First-principles data

Compound	Symmetry	Method	Result
B$_{2}$HfO$_{6}$Sr	R$\bar{3}$, no. 148	DFT-HSE06	computed least direct gap 7.17 eV
cubic potassium hexabromotellurate(IV)	Fm$\bar{3}$m, no. 225	DFT-HSE06	computed least direct gap 2.73 eV
BBiMgO$_{4}$	Pnma, no. 62	DFT-HSE06	computed least direct gap 4.80 eV; computed band gap with spin-orbit coupling 4.10 eV; density 6.41 g/cm³; energy above competing phases 46 meV/atom
potassium hexahydroxostannate(IV)	R$\bar{3}$, no. 148	r2SCAN+rVV10	computed least direct gap 4.62 eV
F$_{15}$OSn$_{6}$Ta	Cc, no. 9	DFT-HSE06	computed least direct gap 4.55 eV
BaSe$_{4}$SiSr	P2$_{1}$, no. 4	DFT-HSE06	computed least direct gap 3.36 eV
thallium bismuth diselenide	R3m, no. 160	DFT-HSE06	computed least direct gap 0.66 eV
AlRbTe$_{2}$	I$\bar{4}$2d, no. 122	DFT-HSE06	computed least direct gap 2.92 eV